1. Zr<sub>3</sub>Sc<sub>4</sub>O<sub>12</sub> in R-3: LDA harmonic mean of the directional hole effective masses 1.415 m0
2. Cs<sub>2</sub>H<sub>4</sub>AsPO<sub>8</sub> in Pm: AM05 (remark: doubtful) harmonic mean of the directional hole effective masses 6.495 m0
3. La2ScAlO6 in R-3: GGA-PBE (remark: doubtful) harmonic mean of the directional hole effective masses 1.006 m0
4. In<sub>3</sub>AlGa<sub>2</sub>P<sub>4</sub>As<sub>2</sub> in Cm: r²SCAN harmonic mean of the directional hole effective masses 0.193 m0, energy of mixing ΔE<sub>mix</sub> (reference states: GaAl<sub>2</sub>P<sub>2</sub>As and GaIn<sub>2</sub>P<sub>2</sub>As, both in space group Cm) 7.116 meV per atom
5. Hg2AlIn3Se8 in C2: PW91 harmonic mean of the directional hole effective masses 0.263 m0, energy of mixing ΔE<sub>mix</sub> (reference states: HgIn<sub>2</sub>Se<sub>4</sub> and HgAl<sub>2</sub>Se<sub>4</sub>, both in space group I-4) 2.585 meV per atom
6. Zn3GaBN4 in Cc: LDA harmonic mean of the directional hole effective masses 0.963 m0
7. Sb<sub>4</sub>Se<sub>5</sub>S in Pmn2<sub>1</sub>: PBE+D3(BJ) harmonic mean of the directional hole effective masses 0.974 m0, energy of mixing ΔE<sub>mix</sub> (reference states: Sb<sub>2</sub>Se<sub>3</sub> and Sb<sub>2</sub>S<sub>3</sub>, both in space group Pnma) 3.586 meV per atom
8. AlIn<sub>3</sub>O<sub>6</sub> in R3: GGA-PBEsol (remark: doubtful) harmonic mean of the directional hole effective masses 2.467 m0